Calculated properties

| crystal | symmetry | case | theory | remark | mean atomic volume [Å³/atom] |
|---|---|---|---|---|---|
| rhombohedral AcCuF$_{6}$ | R$\bar{3}$m | - | PBEsol | not the ground state | 12.5 |
| Mn3Pd4In | I4/mmm | at 8 GPa | BEEF-vdW | not the ground state; doubtful: it relaxed to a cell whose proportions differ from the given one's by over 8% | 15.3 |
| trigonal Cd$_{4}$Se$_{7}$TeZn$_{4}$ | P3m1 | - | Stillinger-Weber (force field) | - | 25.7 |
| FeIr2Al4 | I4/mmm | - | MACE-MPA-0 (machine-learned potential) | - | 14.6 |